Calculated properties

compound, symmetry, theory, remark, top optical phonon [cm-1]
CdHg5S6, Pm, Stillinger-Weber (force field), without LO-TO splitting, 359